Computed values

Si(100)-(2×1), with one Cl on each dimer atom, etch step Cl(g) → Cl (on its neighbour Si), with none of the surface's bonds parted (the first reaction of Cl• near the Si-Si back bond of (*O)(*Si)(*SiCl)SiCl; O inserted in one of its back bonds), 1.18 nm² cell by r2SCAN+rVV10 (remark: without the halogen atom's spin-orbit coupling) → zero-point energy change upon adsorption prior to reaction 0.01 eV
hydroxylated monoclinic-phase HfO$_{2}$($\bar{1}$11) at 2.3 terminal OH, 2.3 bridging OH and 2.3 H$_{2}$O per nm², reaction O-H* + MoO2Cl2 → O-MoO2Cl* + HCl (first ligand exchange), 1.31 nm² cell by r2SCAN+rVV10 (remark: includes a rearrangement of the surface; other bonds change too) → ZPE(adsorbed pre-reaction complex) − ZPE(separated reactants) 0.03 eV
hydroxylated wz-ZnO(0001) with 5.6 bridging OH per nm², reaction O-SnMe3* + H2O → O-SnMe2(OH)* + CH4 (co-reactant's ligand exchange; following O-H* + SnMe4 → O-SnMe3* + CH4; the grafted Sn is bonded to one O of the surface), 1.08 nm² cell by r2SCAN+rVV10 (remark: the polar slab has an unscreened field) → ZPE shift of the initial-state adsorption energy (before reaction) 0.15 eV, zero-point energy correction to the reaction energy from the separated reactants to the separated products 0.04 eV
H/GaN(0001), with the reaction site excluded from the H coverage, reaction Zn(C2H5)2(g) + NH2* → NH(ZnC2H5)* + C2H6(g) (exchange with a surface group; the two bonds swap partners) at a surface Ga atom, H on three top atoms in four, a neighbouring Ga bears H, 1.05 nm² cell by r2SCAN+rVV10 (remark: the surface rearranged as it relaxed) → ZPE shift of the initial-state adsorption energy (before reaction) -0.01 eV, zero-point energy correction to the reaction energy from the separated reactants to the separated products -0.04 eV
AlN(0001) covered with H, reaction N2H4(g) + H* → N2H3* + H2(g) (exchange with a surface group; the molecule's H atom bonds to the surface group's H atom, and the rest of the molecule stays on the surface) at a surface Al atom, H on three top atoms in four, 1.00 nm² cell by r2SCAN+rVV10 (remark: includes a rearrangement of the surface) → ZPE(adsorbed pre-reaction complex) − ZPE(separated reactants) 0.13 eV
otherwise clean (110)-oriented AlSb surface, reaction AsH3(g) + Cl* → AsH2* + HCl(g) (exchange with a surface group; the molecule's H atom bonds to the surface group's Cl atom, and the rest of the molecule stays on the surface) at a surface Al atom, a neighbouring Sb bears H, 1.61 nm² cell by r2SCAN+rVV10 → ZPE shift of the initial-state adsorption energy (before reaction) 0.06 eV, zero-point energy correction to the reaction energy from the separated reactants to the separated products -0.03 eV
otherwise H-covered Ge(110), reaction C2H2(g) → C2H2* (addition to dangling bonds; one C atom bonds to each site) at two top atoms that face each other across a trough (bare Ge and bare Ge), 1.36 nm² cell by r2SCAN+rVV10 → ZPE shift of the initial-state adsorption energy (before reaction) 0.03 eV, zero-point vibrational energy (ZPVE) correction to the reaction energy of the product relative to the separated reactants 0.13 eV
CaF$_{2}$ surface with (111) orientation, ligand transfer F* + AlCl(CH3)2 → CH3* + AlFCl(CH3), which hands CH3 to a top Ca atom (originally bonded to 7 F), 1.52 nm² cell by r2SCAN+rVV10 → zero-point energy change upon adsorption prior to reaction 0.06 eV, zero-point energy correction to the reaction energy, from separated reactants to separated products -0.05 eV